Computed values

[r2SCAN] Ge2Si (Imma, no. 74): bulk modulus K = 80 GPa
[r2SCAN+U+rVV10] CsMoReO7 (Cc, no. 9): bulk modulus K = 31 GPa
[r2SCAN+rVV10] Na2Ba2O3 (R-3m, no. 166): bulk modulus K = 69 GPa
[r2SCAN] MgPd4 (P2_13, no. 198): bulk modulus K = 143 GPa
[r2SCAN] MgPtCdGa (P-3m1): bulk modulus K = 105 GPa
[r2SCAN] Hf2Zr2C2O2N (R-3m, no. 166): bulk modulus K = 228 GPa
[r2SCAN] Pb3Sb3O11 (Pn-3, no. 201): bulk modulus K = 126 GPa
[r2SCAN] Pt2PbSn (P-6m2, no. 187): bulk modulus K = 127 GPa
[r2SCAN] Ca9W2O9 (P4/nmm, no. 129): bulk modulus K = 130 GPa
[r2SCAN] K3La2V3O12 (C2/c, no. 15): bulk modulus K = 42 GPa
[r2SCAN] PtTi2O6 (P4_2/mnm, no. 136): bulk modulus K = 243 GPa
[r2SCAN] Cu4Sc5Zr10N20 (C2/m): bulk modulus K = 179 GPa
[PBEsol] SrGe (P2_12_12_1, no. 19): bulk modulus K = 39 GPa
[r2SCAN] chalcopyrite BeSiAs2: bulk modulus K = 84 GPa
[r2SCAN] ZnAlMoO4 (P-4m2, no. 115): bulk modulus K = 219 GPa
[r2SCAN] Tl2WO4 (C2): bulk modulus K = 22 GPa
[r2SCAN+rVV10] RbNi6In3Sb2 (P-3m1, no. 164): bulk modulus K = 55 GPa
[r2SCAN] Nb2C (Pnnm, no. 58): bulk modulus K = 236 GPa
[r2SCAN] SrY2Sc7As2S8 (C2/m, no. 12): bulk modulus K = 92 GPa
[r2SCAN] MoGaGe (P6_122, no. 178): bulk modulus K = 174 GPa
[r2SCAN+rVV10] RbY2AsTe2 (P6_3/mmc, no. 194): bulk modulus K = 43 GPa
[PBEsol] CeZr2C2N (P4/nmm, no. 129): bulk modulus K = 195 GPa
[r2SCAN+rVV10] CsBaCa2Sb2 (P4/nmm, no. 129): bulk modulus K = 22 GPa
[r2SCAN] NiPt2PbSb2 (P63/mmc): bulk modulus K = 123 GPa
[r2SCAN+rVV10] Na4Li3Ba8AgTe8F8 (P-42m, no. 111): bulk modulus K = 39 GPa
[r2SCAN+rVV10] CsRbNi12In14 (R3m, no. 160): bulk modulus K = 47 GPa
[r2SCAN] Ta2O5 (C2/m, no. 12): bulk modulus K = 123 GPa
[r2SCAN] ZnBe3O4 (I-42m, no. 121): bulk modulus K = 202 GPa
[PBEsol] LaBi3O6 (Ia-3, no. 206): bulk modulus K = 120 GPa
[r2SCAN] La2Pa2TiN5 (Immm, no. 71): bulk modulus K = 140 GPa
[r2SCAN+U+rVV10] Ni(NO3)2 (P-1, no. 2): bulk modulus K = 19 GPa
[r2SCAN] Hg2InNbO6 (R-3, no. 148): bulk modulus K = 175 GPa